Relaxed structures from a DFT study of the step Br* + H* → HBr(g) (at the two atoms of one dimer (Ge-Br and Ge-H)) on otherwise H-covered Si(001)-2×1

They can include metastable forms, forms that only their symmetry keeps from distorting, and reference structures, such as a clean host or a free molecule. Many lattices were held, and may come from another functional. Learned potentials proposed many of the starting structures, and made any amorphous part.

A slab (1 Br, 2 Ge, 47 H and 110 Si atoms), relaxed in r2SCAN+rVV10 with the first 64 atoms held:
160
Lattice="15.3748 0 0 0 15.3748 0 0 0 21" pbc="T T F"
H 1.922 0.789 4.75
H 5.766 0.789 4.75
H 9.609 0.789 4.75
H 13.453 0.789 4.75
H 1.922 3.055 4.75
H 5.766 3.055 4.75
H 9.609 3.055 4.75
H 13.453 3.055 4.75
H 1.922 4.633 4.75
H 5.766 4.633 4.75
H 9.609 4.633 4.75
H 13.453 4.633 4.75
H 1.922 6.899 4.75
H 5.766 6.899 4.75
H 9.609 6.899 4.75
H 13.453 6.899 4.75
H 1.922 8.476 4.75
H 5.766 8.476 4.75
H 9.609 8.476 4.75
H 13.453 8.476 4.75
H 1.922 10.742 4.75
H 5.766 10.742 4.75
H 9.609 10.742 4.75
H 13.453 10.742 4.75
H 1.922 12.32 4.75
H 5.766 12.32 4.75
H 9.609 12.32 4.75
H 13.453 12.32 4.75
H 1.922 14.586 4.75
H 5.766 14.586 4.75
H 9.609 14.586 4.75
H 13.453 14.586 4.75
Si 1.922 1.922 5.718
Si 5.766 1.922 5.718
Si 9.609 1.922 5.718
Si 13.453 1.922 5.718
Si 1.922 5.766 5.718
Si 5.766 5.766 5.718
Si 9.609 5.766 5.718
Si 13.453 5.766 5.718
Si 1.922 9.609 5.718
Si 5.766 9.609 5.718
Si 9.609 9.609 5.718
Si 13.453 9.609 5.718
Si 1.922 13.453 5.718
Si 5.766 13.453 5.718
Si 9.609 13.453 5.718
Si 13.453 13.453 5.718
Si 0 1.922 7.077
Si 3.844 1.922 7.077
Si 7.687 1.922 7.077
Si 11.531 1.922 7.077
Si 0 5.766 7.077
Si 3.844 5.766 7.077
Si 7.687 5.766 7.077
Si 11.531 5.766 7.077
Si 0 9.609 7.077
Si 3.844 9.609 7.077
Si 7.687 9.609 7.077
Si 11.531 9.609 7.077
Si 0 13.453 7.077
Si 3.844 13.453 7.077
Si 7.687 13.453 7.077
Si 11.531 13.453 7.077
Si 3.876 0 8.433
Si 7.654 0 8.433
Si 11.564 0 8.433
Si 15.343 0 8.433
Si 3.873 3.842 8.43
Si 7.655 3.844 8.433
Si 11.564 3.843 8.433
Si 15.344 3.843 8.432
Si 3.876 7.687 8.434
Si 7.657 7.687 8.435
Si 11.563 7.687 8.436
Si 15.342 7.687 8.435
Si 3.873 11.533 8.43
Si 7.655 11.531 8.433
Si 11.564 11.531 8.432
Si 15.344 11.532 8.432
Si 1.922 0 9.706
Si 9.609 0 9.704
Si 1.922 3.844 9.707
Si 9.61 3.843 9.706
Si 1.922 7.687 9.707
Si 9.61 7.687 9.713
Si 1.922 11.531 9.707
Si 9.61 11.532 9.706
Si 5.765 0 9.873
Si 13.454 0 9.873
Si 5.761 3.838 9.868
Si 13.456 3.84 9.87
Si 5.767 7.687 9.874
Si 13.452 7.687 9.877
Si 5.761 11.537 9.868
Si 13.456 11.534 9.87
Si 1.922 1.922 11.021
Si 9.609 1.92 11.02
Si 1.923 5.765 11.022
Si 9.616 5.763 11.026
Si 1.923 9.609 11.022
Si 9.616 9.612 11.026
Si 1.922 13.453 11.021
Si 9.609 13.454 11.02
Si 5.764 1.921 11.275
Si 13.455 1.921 11.275
Si 5.752 5.758 11.266
Si 13.46 5.759 11.272
Si 5.752 9.617 11.266
Si 13.46 9.616 11.272
Si 5.764 13.454 11.275
Si 13.455 13.454 11.275
Si 0.111 1.922 12.514
Si 3.733 1.922 12.515
Si 7.797 1.916 12.512
Si 11.422 1.916 12.511
Si 7.781 5.712 12.493
Si 11.435 5.735 12.514
Si 0.113 5.764 12.514
Si 3.731 5.765 12.519
Si 0.113 9.61 12.514
Si 3.731 9.609 12.519
Si 11.435 9.64 12.514
Si 7.781 9.663 12.493
Si 0.111 13.453 12.514
Si 3.733 13.453 12.515
Si 7.797 13.459 12.511
Si 11.422 13.459 12.511
Si 0.718 0 13.732
Si 3.126 0 13.733
Si 8.405 0 13.731
Si 10.812 0 13.731
Si 0.719 3.843 13.734
Si 3.126 3.842 13.736
Si 8.406 3.825 13.743
Si 10.814 3.827 13.739
Si 0.72 7.687 13.731
Si 3.129 7.687 13.739
Ge 8.384 7.688 13.699
Si 0.719 11.532 13.734
Si 3.126 11.532 13.736
Si 10.814 11.548 13.739
Si 8.406 11.55 13.743
Ge 10.881 7.687 13.779
H 0.183 0 15.126
H 3.661 0 15.126
H 7.869 -0.001 15.124
H 11.349 0 15.124
H 0.181 3.843 15.126
H 3.662 3.842 15.128
H 7.86 3.835 15.131
H 11.353 3.829 15.131
H 0.181 7.687 15.123
H 3.659 7.688 15.133
H 0.181 11.531 15.126
H 3.662 11.533 15.128
H 7.86 11.539 15.131
H 11.352 11.547 15.131
H 11.381 7.688 15.231
Br 7.449 7.689 15.854

A slab (1 Br, 2 Ge, 47 H and 110 Si atoms), relaxed in rev-vdW-DF2 with the first 64 atoms held:
160
Lattice="15.3748 0 0 0 15.3748 0 0 0 21" pbc="T T F"
H 1.922 0.789 4.75
H 5.766 0.789 4.75
H 9.609 0.789 4.75
H 13.453 0.789 4.75
H 1.922 3.055 4.75
H 5.766 3.055 4.75
H 9.609 3.055 4.75
H 13.453 3.055 4.75
H 1.922 4.633 4.75
H 5.766 4.633 4.75
H 9.609 4.633 4.75
H 13.453 4.633 4.75
H 1.922 6.899 4.75
H 5.766 6.899 4.75
H 9.609 6.899 4.75
H 13.453 6.899 4.75
H 1.922 8.476 4.75
H 5.766 8.476 4.75
H 9.609 8.476 4.75
H 13.453 8.476 4.75
H 1.922 10.742 4.75
H 5.766 10.742 4.75
H 9.609 10.742 4.75
H 13.453 10.742 4.75
H 1.922 12.32 4.75
H 5.766 12.32 4.75
H 9.609 12.32 4.75
H 13.453 12.32 4.75
H 1.922 14.586 4.75
H 5.766 14.586 4.75
H 9.609 14.586 4.75
H 13.453 14.586 4.75
Si 1.922 1.922 5.718
Si 5.766 1.922 5.718
Si 9.609 1.922 5.718
Si 13.453 1.922 5.718
Si 1.922 5.766 5.718
Si 5.766 5.766 5.718
Si 9.609 5.766 5.718
Si 13.453 5.766 5.718
Si 1.922 9.609 5.718
Si 5.766 9.609 5.718
Si 9.609 9.609 5.718
Si 13.453 9.609 5.718
Si 1.922 13.453 5.718
Si 5.766 13.453 5.718
Si 9.609 13.453 5.718
Si 13.453 13.453 5.718
Si 0 1.922 7.077
Si 3.844 1.922 7.077
Si 7.687 1.922 7.077
Si 11.531 1.922 7.077
Si 0 5.766 7.077
Si 3.844 5.766 7.077
Si 7.687 5.766 7.077
Si 11.531 5.766 7.077
Si 0 9.609 7.077
Si 3.844 9.609 7.077
Si 7.687 9.609 7.077
Si 11.531 9.609 7.077
Si 0 13.453 7.077
Si 3.844 13.453 7.077
Si 7.687 13.453 7.077
Si 11.531 13.453 7.077
Si 3.876 0 8.444
Si 7.654 0 8.444
Si 11.565 0 8.444
Si 15.342 0 8.444
Si 3.873 3.842 8.441
Si 7.655 3.844 8.445
Si 11.564 3.843 8.444
Si 15.344 3.843 8.442
Si 3.876 7.687 8.445
Si 7.657 7.687 8.447
Si 11.563 7.687 8.447
Si 15.341 7.687 8.446
Si 3.873 11.533 8.441
Si 7.655 11.531 8.445
Si 11.564 11.531 8.444
Si 15.344 11.532 8.442
Si 1.922 0 9.728
Si 9.609 0 9.725
Si 1.922 3.844 9.728
Si 9.611 3.843 9.729
Si 1.922 7.687 9.729
Si 9.61 7.687 9.736
Si 1.922 11.531 9.728
Si 9.611 11.531 9.729
Si 5.765 0 9.892
Si 13.454 0 9.892
Si 5.76 3.837 9.886
Si 13.456 3.84 9.889
Si 5.767 7.687 9.893
Si 13.452 7.687 9.897
Si 5.76 11.537 9.886
Si 13.456 11.535 9.889
Si 1.922 1.922 11.052
Si 9.609 1.92 11.051
Si 1.923 5.765 11.053
Si 9.616 5.764 11.061
Si 1.923 9.609 11.053
Si 9.616 9.611 11.061
Si 1.922 13.453 11.052
Si 9.609 13.454 11.051
Si 5.764 1.921 11.302
Si 13.454 1.921 11.301
Si 5.75 5.757 11.293
Si 13.461 5.758 11.299
Si 5.75 9.617 11.292
Si 13.461 9.617 11.299
Si 5.764 13.454 11.302
Si 13.454 13.454 11.301
Si 11.424 1.915 12.55
Si 7.776 5.708 12.533
Si 7.776 9.666 12.533
Si 11.424 13.459 12.55
Si 0.108 1.922 12.553
Si 3.736 1.922 12.553
Si 7.794 1.916 12.55
Si 11.439 5.733 12.556
Si 0.11 5.764 12.554
Si 3.733 5.765 12.558
Si 0.11 9.61 12.553
Si 3.733 9.609 12.558
Si 11.439 9.642 12.556
Si 0.108 13.453 12.553
Si 3.736 13.453 12.553
Si 7.794 13.459 12.55
Si 0.714 0 13.783
Si 3.13 0 13.783
Si 8.401 0 13.782
Si 10.816 0 13.783
Si 0.715 3.842 13.784
Si 3.131 3.842 13.787
Si 8.401 3.822 13.796
Si 10.817 3.825 13.791
Si 0.716 7.687 13.783
Si 3.134 7.687 13.791
Ge 8.374 7.687 13.758
Ge 10.891 7.687 13.839
Si 0.715 11.532 13.784
Si 3.131 11.533 13.787
Si 10.818 11.55 13.791
Si 8.401 11.553 13.796
H 0.167 0 15.185
H 3.677 0 15.186
H 7.852 -0.001 15.184
H 11.365 0 15.184
H 0.165 3.842 15.186
H 3.678 3.842 15.188
H 7.843 3.832 15.192
H 11.368 3.825 15.192
H 0.165 7.687 15.183
H 3.678 7.688 15.192
H 0.166 11.531 15.186
H 3.678 11.534 15.188
H 7.844 11.542 15.192
H 11.368 11.55 15.192
H 11.406 7.688 15.302
Br 7.401 7.687 15.921

A slab (1 Br, 2 Ge, 47 H and 110 Si atoms), relaxed in PBEsol with the first 64 atoms held:
160
Lattice="15.3748 0 0 0 15.3748 0 0 0 21" pbc="T T F"
H 1.922 0.789 4.75
H 5.766 0.789 4.75
H 9.609 0.789 4.75
H 13.453 0.789 4.75
H 1.922 3.055 4.75
H 5.766 3.055 4.75
H 9.609 3.055 4.75
H 13.453 3.055 4.75
H 1.922 4.633 4.75
H 5.766 4.633 4.75
H 9.609 4.633 4.75
H 13.453 4.633 4.75
H 1.922 6.899 4.75
H 5.766 6.899 4.75
H 9.609 6.899 4.75
H 13.453 6.899 4.75
H 1.922 8.476 4.75
H 5.766 8.476 4.75
H 9.609 8.476 4.75
H 13.453 8.476 4.75
H 1.922 10.742 4.75
H 5.766 10.742 4.75
H 9.609 10.742 4.75
H 13.453 10.742 4.75
H 1.922 12.32 4.75
H 5.766 12.32 4.75
H 9.609 12.32 4.75
H 13.453 12.32 4.75
H 1.922 14.586 4.75
H 5.766 14.586 4.75
H 9.609 14.586 4.75
H 13.453 14.586 4.75
Si 1.922 1.922 5.718
Si 5.766 1.922 5.718
Si 9.609 1.922 5.718
Si 13.453 1.922 5.718
Si 1.922 5.766 5.718
Si 5.766 5.766 5.718
Si 9.609 5.766 5.718
Si 13.453 5.766 5.718
Si 1.922 9.609 5.718
Si 5.766 9.609 5.718
Si 9.609 9.609 5.718
Si 13.453 9.609 5.718
Si 1.922 13.453 5.718
Si 5.766 13.453 5.718
Si 9.609 13.453 5.718
Si 13.453 13.453 5.718
Si 0 1.922 7.077
Si 3.844 1.922 7.077
Si 7.687 1.922 7.077
Si 11.531 1.922 7.077
Si 0 5.766 7.077
Si 3.844 5.766 7.077
Si 7.687 5.766 7.077
Si 11.531 5.766 7.077
Si 0 9.609 7.077
Si 3.844 9.609 7.077
Si 7.687 9.609 7.077
Si 11.531 9.609 7.077
Si 0 13.453 7.077
Si 3.844 13.453 7.077
Si 7.687 13.453 7.077
Si 11.531 13.453 7.077
Si 3.878 0 8.432
Si 7.652 0 8.432
Si 11.566 0 8.432
Si 15.341 0 8.432
Si 3.875 3.842 8.429
Si 7.653 3.844 8.433
Si 11.566 3.844 8.432
Si 15.341 3.843 8.431
Si 3.878 7.687 8.433
Si 7.654 7.687 8.435
Si 11.565 7.687 8.435
Si 15.339 7.687 8.434
Si 3.875 11.532 8.429
Si 7.653 11.531 8.433
Si 11.566 11.531 8.432
Si 15.341 11.532 8.431
Si 1.922 0 9.703
Si 9.609 0 9.701
Si 1.921 3.844 9.704
Si 9.61 3.844 9.705
Si 1.921 7.687 9.705
Si 9.609 7.687 9.711
Si 1.921 11.531 9.704
Si 9.61 11.531 9.705
Si 5.765 0 9.873
Si 13.454 0 9.872
Si 5.761 3.838 9.868
Si 13.455 3.841 9.87
Si 5.767 7.687 9.875
Si 13.451 7.687 9.878
Si 5.761 11.537 9.868
Si 13.455 11.534 9.87
Si 1.922 1.922 11.019
Si 9.609 1.92 11.018
Si 1.922 5.765 11.02
Si 9.614 5.764 11.029
Si 1.922 9.61 11.02
Si 9.614 9.61 11.029
Si 1.922 13.453 11.019
Si 9.609 13.454 11.018
Si 5.763 1.921 11.272
Si 13.455 1.921 11.271
Si 5.751 5.758 11.265
Si 13.459 5.759 11.27
Si 5.751 9.617 11.265
Si 13.459 9.616 11.27
Si 5.763 13.454 11.272
Si 13.455 13.454 11.271
Si 0.109 1.922 12.51
Si 3.733 1.922 12.511
Si 7.796 1.915 12.507
Si 11.423 1.915 12.506
Si 7.778 5.712 12.495
Si 11.435 5.736 12.513
Si 0.111 5.765 12.511
Si 3.731 5.765 12.514
Si 0.111 9.61 12.511
Si 3.731 9.61 12.514
Si 11.435 9.638 12.513
Si 7.778 9.663 12.495
Si 0.109 13.453 12.51
Si 3.733 13.453 12.511
Si 7.796 13.46 12.507
Si 11.423 13.46 12.506
Si 0.722 0 13.725
Si 3.122 0 13.725
Si 8.409 0 13.724
Si 10.809 0 13.724
Si 0.722 3.843 13.725
Si 3.122 3.842 13.727
Si 8.411 3.822 13.737
Si 10.81 3.826 13.732
Si 0.724 7.687 13.725
Si 3.125 7.687 13.731
Ge 8.387 7.687 13.705
Si 0.722 11.532 13.725
Si 3.122 11.532 13.727
Si 10.811 11.549 13.731
Si 8.411 11.553 13.737
Ge 10.879 7.687 13.774
H 0.187 0 15.133
H 3.656 0.001 15.133
H 7.873 -0.001 15.132
H 11.346 0 15.131
H 0.186 3.842 15.133
H 3.656 3.842 15.135
H 7.867 3.833 15.14
H 11.349 3.826 15.138
H 0.186 7.687 15.132
H 3.66 7.688 15.137
H 0.186 11.532 15.133
H 3.656 11.533 15.135
H 7.867 11.541 15.14
H 11.349 11.549 15.138
H 11.377 7.688 15.235
Br 7.494 7.686 15.879
